Simulation summary

WNbO4 in P-421m, no. 113 was studied in r2SCAN-L, where its near-Fermi-level density of states (DOS, window half-width ≈ 0.4 eV) equals 0.357 states/eV per atom.
Ba2Cd2Au4ZnAg in C222 was studied in OFR2, where its near-Fermi-level density of states (DOS, window half-width ≈ 0.4 eV) equals 0.412 states/eV per atom.
Within GGA-PBEsol, AgZnPd6Fe4 in I4/mmm, no. 139 is found to have a near-Fermi-level density of states (DOS, window half-width ≈ 0.4 eV) of 0.678 states/eV per atom, a spin polarisation in the vicinity of the Fermi level of -49.93 %, a Voigt–Reuss–Hill shear modulus of 72.44 GPa, an aggregate Young's modulus Y (VRH) of 191.5 GPa, a frequency of the highest optical mode at Γ in the computed cell of 255.9 1/cm and a maximum spin magnetic moment on a single atom of 3.014 μB.
Within r²SCAN, PdTeSe in P3m1, no. 156 is found to have a near-Fermi-level density of states (DOS, window half-width ≈ 0.4 eV) of 0.415 states/eV per atom.
Sn8Co3Fe in P422, no. 89 was studied in BEEF-vdW, where its near-Fermi-level density of states (DOS, window half-width ≈ 0.4 eV) equals 0.787 states/eV per atom and its enthalpy of mixing ΔH_mix from the I4/mcm end members FeSn2 and CoSn2 equals 20.40 meV per atom.
Pt2NbTi3 in P4/mmm, no. 123 was studied in TPSS, where its near-Fermi-level density of states (DOS, window half-width ≈ 0.4 eV) equals 1.181 states/eV per atom.
PbSn2Ba6Ge3 in C2, no. 5 was studied in r2SCAN+SOC, where its near-Fermi-level density of states (DOS, window half-width ≈ 0.4 eV) equals 0.398 states/eV per atom.
In3Pd3Pt3Sc2Zr in Imm2, no. 44 (-2% biaxial strain in the (100) plane) was studied in r²SCAN, where its near-Fermi-level density of states (DOS, window half-width ≈ 0.4 eV) equals 0.480 states/eV per atom, its strain energy Es equals 10.78 meV per atom and its ⟨σ∥⟩ (tension positive) equals -5.137 GPa.
Within HSE06, Ga3Ni3Ir3Mg2Li in Imm2, no. 44 is found to have a near-Fermi-level density of states (DOS, window half-width ≈ 0.4 eV) of 0.218 states/eV per atom and an enthalpy of mixing ΔH_mix from the F-43m end members MgIrNiGa and LiIrNiGa of -8.475 meV per atom.
ordered Sr0.5Ca0.5NiAgSi2 in C222, no. 21 was studied in r²SCAN, where its near-Fermi-level density of states (DOS, window half-width ≈ 0.4 eV) equals 0.512 states/eV per atom, its frequency of the highest optical mode at Γ in the computed cell equals 358.4 1/cm and its enthalpy of mixing ΔH_mix from the I-4m2 end members CaNiAgSi2 and SrNiAgSi2 equals 4.661 meV per atom.
Within HSE06, HfScP2 in C2/m, no. 12 is found to have a near-Fermi-level density of states (DOS, window half-width ≈ 0.4 eV) of 0.288 states/eV per atom.
Within GGA-PBEsol, Pd2Ni4ZnCd5 in I4/mmm is found to have a near-Fermi-level density of states (DOS, window half-width ≈ 0.4 eV) of 0.416 states/eV per atom.
Within rSCAN, W2TiN3 in P63mc, no. 186 is found to have a near-Fermi-level density of states (DOS, window half-width ≈ 0.4 eV) of 0.515 states/eV per atom.
Within mBEEF, Pd4Se3S5 in P3m1 is found to have a near-Fermi-level density of states (DOS, window half-width ≈ 0.4 eV) of 0.306 states/eV per atom.
ordered MgMnSi0.5Ge0.5 in Imma, no. 74 was studied in rev-vdW-DF2 (remark: not the ground state), where its near-Fermi-level density of states (DOS, window half-width ≈ 0.4 eV) equals 0.562 states/eV per atom, its spin polarisation in the vicinity of the Fermi level equals -10.45 %, its maximum spin magnetic moment on a single atom equals 1.898 μB and its enthalpy of mixing ΔH_mix from the P4/nmm end members MgMnSi and MgMnGe equals 2.629 meV per atom.
Zr2HfSe3Te3 in P31m, no. 157 was studied in LDA, where its near-Fermi-level density of states (DOS, window half-width ≈ 0.4 eV) equals 0.300 states/eV per atom, its enthalpy of mixing ΔH_mix from the P3m1 end members ZrSeTe and HfSeTe equals -0.110 meV per atom and its frequency of the highest optical mode at Γ in the computed cell equals 235.4 1/cm.
Within HSE06, Zn3LiPd2Y6 in I4mm, no. 107 is found to have a near-Fermi-level density of states (DOS, window half-width ≈ 0.4 eV) of 0.571 states/eV per atom.
Within GGA-PBEsol, Ca2ReNi2 in C2/m is found to have a near-Fermi-level density of states (DOS, window half-width ≈ 0.4 eV) of 0.887 states/eV per atom, a Voigt–Reuss–Hill shear modulus of 42.40 GPa, an aggregate Young's modulus Y (VRH) of 109.7 GPa, a frequency of the highest optical mode at Γ in the computed cell of 255.5 1/cm, a Hill-averaged Poisson ratio of 0.294 and a vL (polycrystal) of 4.584 km s⁻¹.
Within MN15-L, VW in Fd-3m (2 + 2 superlattice) is found to have a near-Fermi-level density of states (DOS, window half-width ≈ 0.4 eV) of 0.910 states/eV per atom.
Within HISS, TlPt3 in Pm-3m, no. 221 is found to have a near-Fermi-level density of states (DOS, window half-width ≈ 0.4 eV) of 0.551 states/eV per atom, a Voigt–Reuss–Hill shear modulus of 52.64 GPa, an aggregate Young's modulus Y (VRH) of 146.0 GPa, a frequency of the highest optical mode at Γ in the computed cell of 172.9 1/cm, a Hill-averaged Poisson ratio of 0.387 and a vL (polycrystal) of 3.783 km s⁻¹.
Pd3Ni3Ti2 in C222, no. 21 was studied in GGA-PBEsol (remark: doubtful: it relaxed to a cell whose proportions differ from the given one's by over 8%), where its near-Fermi-level density of states (DOS, window half-width ≈ 0.4 eV) equals 0.908 states/eV per atom, its Voigt–Reuss–Hill shear modulus equals 85.07 GPa, its aggregate Young's modulus Y (VRH) equals 224.3 GPa, its frequency of the highest optical mode at Γ in the computed cell equals 267.7 1/cm, its enthalpy of mixing ΔH_mix from the I4/mmm end members TiPd3 and TiNi3 equals 39.81 meV per atom and its Hill-averaged Poisson ratio equals 0.318.
Ni2CoPt6Zn3 in C2/m, no. 12 was studied in PBEsol+SOC, where its near-Fermi-level density of states (DOS, window half-width ≈ 0.4 eV) equals 0.866 states/eV per atom, its maximum spin magnetic moment on a single atom equals 1.807 μB and its maximum absolute local orbital moment equals 0.120 μB.
In4Co in I4/mmm, no. 139 was studied in TM, where its near-Fermi-level density of states (DOS, window half-width ≈ 0.4 eV) equals 0.797 states/eV per atom.
Bi4Sc7Zr in I-42m, no. 121 (on the lattice of ZrSc7Sb4) was studied in WC, where its near-Fermi-level density of states (DOS, window half-width ≈ 0.4 eV) equals 0.866 states/eV per atom.
ordered PtAl0.75Ga0.25 in Im-3m, no. 229 was studied in rSCAN, where its near-Fermi-level density of states (DOS, window half-width ≈ 0.4 eV) equals 0.323 states/eV per atom.
Within LDA, Pt3TiS6Te2 in P3m1, no. 156 is found to have a near-Fermi-level density of states (DOS, window half-width ≈ 0.4 eV) of 0.693 states/eV per atom and a maximum spin magnetic moment on a single atom of 0.000 μB.
Within r2SCAN+rVV10, Lu3AlO in Pm-3m is found to have a near-Fermi-level density of states (DOS, window half-width ≈ 0.4 eV) of 0.598 states/eV per atom.
Within GGA-PBEsol, NiPdAg3 in P2/m, no. 10 is found to have a near-Fermi-level density of states (DOS, window half-width ≈ 0.4 eV) of 0.757 states/eV per atom, a frequency of the highest optical mode at Γ in the computed cell of 239.1 1/cm, a maximum spin magnetic moment on a single atom of 0.157 μB and an enthalpy of mixing ΔH_mix from the R-3m end members Pd4Ni and Ag4Ni of -6.143 meV per atom.
Within HSEsol, ordered Ca4Sn0.5Ge0.5P in I4/mmm, no. 139 (at 3 GPa) is found to have a near-Fermi-level density of states (DOS, window half-width ≈ 0.4 eV) of 0.313 states/eV per atom.
Within r2SCAN+SOC, Al3Zr3Si2C4 in P-3m1, no. 164 (on the lattice of Ti3Al3Si2C4) is found to have a near-Fermi-level density of states (DOS, window half-width ≈ 0.4 eV) of 0.244 states/eV per atom.
Within r2SCAN+SOC, PtFe2Pd in P4/mmm is found to have a near-Fermi-level density of states (DOS, window half-width ≈ 0.4 eV) of 0.638 states/eV per atom, a maximum spin magnetic moment on a single atom of 3.232 μB and a maximum absolute local orbital moment of 0.092 μB.
MoMgSe4 in C2/c, no. 15 (+3% biaxial strain in the (010) plane, other dimensions held) was studied in rVV10, where its near-Fermi-level density of states (DOS, window half-width ≈ 0.4 eV) equals 0.350 states/eV per atom, its strain energy Es equals 11.79 meV per atom and its ⟨σ∥⟩ (tension positive) equals 2.334 GPa.